DFT results

| Formula | Symmetry | System | Functional | Remark | Result |
|---|---|---|---|---|---|
| zirconium (Zr) | #194 | silicon impurity atoms dissolved | PBEsol on r2SCAN geometries | the same calculation in r2SCAN missed its lab check | equilibrium activation energy of diffusion as an interstitial, from its most stable site 1.86 eV |
| diniobium nitride (Nb2N) | #162 | cobalt impurity atoms dissolved, rich limits set by the pure elements or spontaneous vacancies, ignoring other compounds | RPBE on r2SCAN geometries | not checked against measurements; this route is in doubt | equilibrium activation energy of diffusion as an interstitial, from its most stable site (Nb-rich) 2.41 eV; equilibrium activation energy of diffusion as an interstitial, from its most stable site (N-rich) 3.63 eV |
| MoSi2 | I4/mmm | dissolved W, rich limits set by the pure elements or spontaneous vacancies, ignoring other compounds | PBEsol on r2SCAN geometries | not checked against measurements; may not be converged with the cell's size; this route is in doubt | equilibrium activation energy of diffusion as an interstitial, from its most stable site (Mo-rich) 8.79 eV; equilibrium activation energy of diffusion as an interstitial, from its most stable site (Si-rich) 10.59 eV |
| WC | P-6m2 | dissolved Ru, rich limits set by the pure elements or spontaneous vacancies, ignoring other compounds | r²SCAN | not checked against measurements | equilibrium activation energy of diffusion as an interstitial, from its most stable site (W-rich) 10.68 eV; equilibrium activation energy of diffusion as an interstitial, from its most stable site (C-rich) 11.14 eV |
| tungsten mononitride (WN) | #221 | molybdenum impurity atoms dissolved, rich limits set by the pure elements or spontaneous vacancies, ignoring other compounds | optB86b-vdW on r2SCAN geometries | not checked against measurements; this route is in doubt | equilibrium activation energy of diffusion as an interstitial, from its most stable site (W-rich) 5.58 eV; equilibrium activation energy of diffusion as an interstitial, from its most stable site (N-rich) 6.66 eV |
| pentatitanium trisilicide (Ti5Si3) | #193 | lithium impurity atoms dissolved, rich limits set by the pure elements or spontaneous vacancies, ignoring other compounds | RPBE on r2SCAN geometries | not checked against measurements | equilibrium activation energy of diffusion as an interstitial, from its most stable site (Ti-rich) 0.83 eV; equilibrium activation energy of diffusion as an interstitial, from its most stable site (Si-rich) 1.94 eV |
| tungsten disilicide (WSi2) | #139 | tantalum impurity atoms dissolved, rich limits set by the pure elements or spontaneous vacancies, ignoring other compounds | RPBE on r2SCAN geometries | not checked against measurements; may not be converged with the cell's size; this route is in doubt | equilibrium activation energy of diffusion as an interstitial, from its most stable site (W-rich) 9.72 eV; equilibrium activation energy of diffusion as an interstitial, from its most stable site (Si-rich) 10.63 eV |
| zirconium mononitride (ZrN) | #225 | tin impurity atoms dissolved, rich limits set by the pure elements or spontaneous vacancies, ignoring other compounds | PBEsol on r2SCAN geometries | not checked against measurements | equilibrium activation energy of diffusion as an interstitial, from its most stable site (Zr-rich) 9.54 eV; equilibrium activation energy of diffusion as an interstitial, from its most stable site (N-rich) 12.52 eV |
| nickel monosilicide (NiSi) | #62 | zinc impurity atoms dissolved, rich limits set by the pure elements or spontaneous vacancies, ignoring other compounds | PBEsol on r2SCAN geometries | not checked against measurements | equilibrium activation energy of diffusion as an interstitial, from its most stable site (Ni-rich) 4.17 eV; equilibrium activation energy of diffusion as an interstitial, from its most stable site (Si-rich) 2.99 eV |
| iridium dioxide (IrO2) | #136 | tungsten impurity atoms dissolved, rich limits set by the pure elements or spontaneous vacancies, ignoring other compounds | PBEsol on r2SCAN geometries | not checked against measurements | equilibrium activation energy of diffusion as an interstitial, from its most stable site (Ir-rich) 6.89 eV; equilibrium activation energy of diffusion as an interstitial, from its most stable site (O-rich) 9.54 eV |
| tantalum mononitride (TaN) | #187 | nickel impurity atoms dissolved, rich limits set by the pure elements or spontaneous vacancies, ignoring other compounds | r²SCAN | not checked against measurements | equilibrium activation energy of diffusion as an interstitial, from its most stable site (Ta-rich) 7.32 eV; equilibrium activation energy of diffusion as an interstitial, from its most stable site (N-rich) 9.97 eV |
| tantalum monocarbide (TaC) | #225 | titanium impurity atoms dissolved, rich limits set by the pure elements or spontaneous vacancies, ignoring other compounds | optB86b-vdW on r2SCAN geometries | not checked against measurements | equilibrium activation energy of diffusion as an interstitial, from its most stable site (Ta-rich) 11.21 eV; equilibrium activation energy of diffusion as an interstitial, from its most stable site (C-rich) 11.80 eV |
| dititanium nitride (Ti2N) | #136 | gold impurity atoms dissolved, rich limits set by the pure elements or spontaneous vacancies, ignoring other compounds | RPBE on r2SCAN geometries | not checked against measurements | equilibrium activation energy of diffusion as an interstitial, from its most stable site (Ti-rich) 1.51 eV; equilibrium activation energy of diffusion as an interstitial, from its most stable site (N-rich) 3.27 eV |
| Ta2C | P-3m1 | dissolved Ni, rich limits set by the pure elements or spontaneous vacancies, ignoring other compounds | optB86b-vdW on r2SCAN geometries | not checked against measurements | equilibrium activation energy of diffusion as an interstitial, from its most stable site (Ta-rich) 3.38 eV; equilibrium activation energy of diffusion as an interstitial, from its most stable site (C-rich) 4.38 eV |
| Ta | Im-3m | dissolved Co | PBEsol on r2SCAN geometries | the same calculation in r2SCAN missed its lab check | equilibrium activation energy of diffusion as an interstitial, from its most stable site 2.60 eV |
| TiN | Fm-3m | dissolved Si, rich limits set by the pure elements or spontaneous vacancies, ignoring other compounds | optB86b-vdW on r2SCAN geometries | not checked against measurements | equilibrium activation energy of diffusion as an interstitial, from its most stable site (Ti-rich) 7.54 eV; equilibrium activation energy of diffusion as an interstitial, from its most stable site (N-rich) 10.06 eV |